{"compound": "V3Si on InAlP2(001)", "method": "r²SCAN", "interface energy [J/m²]": 0.16}
{"compound": "Hf5Si3/ZnO(000-1) Schottky junction", "method": "r²SCAN", "interface energy [J/m²]": -3.34}
{"compound": "ScAs on β-Ga2O3(100)", "method": "r²SCAN", "interface energy [J/m²]": -1.30}
{"compound": "TaNi2Ga/6H-SiC(000-1) Schottky junction", "method": "r²SCAN", "interface energy [J/m²]": 1.60}
{"compound": "Au on BeTe(001)", "method": "r²SCAN", "interface energy [J/m²]": 0.78}
{"compound": "Sc5Si3/Si(110) Schottky junction, with interfacial F", "method": "r²SCAN", "interface energy [J/m²]": -0.92}
{"compound": "LaPd3/6H-SiC(0001) Schottky junction", "method": "r²SCAN", "interface energy [J/m²]": 1.62}
{"compound": "ErAu/ZnO(000-1) Schottky junction", "method": "r²SCAN", "interface energy [J/m²]": -4.20}
{"compound": "ScRh/Si(100) Schottky junction", "method": "r²SCAN", "interface energy [J/m²]": 0.39}
{"compound": "Li/InGaP2(001) Schottky junction", "method": "r²SCAN", "interface energy [J/m²]": -2.30}
{"compound": "HfRh3/AlGaAs2(001) Schottky junction", "method": "r²SCAN", "interface energy [J/m²]": 0.32}
{"compound": "LaSn3/c-BN(110) Schottky junction", "method": "r²SCAN", "interface energy [J/m²]": 2.91}